Calculated properties

When 413 MAX phase AlTi4N3 (+1.6% equibiaxial strain in (0001), other strain components zero) is calculated with GFN1-xTB (tight binding), the strain energy per atom is 7.430 meV/atom and the average in-plane stress (σxx + σyy)/2 (tensile > 0) is 6.863 GPa.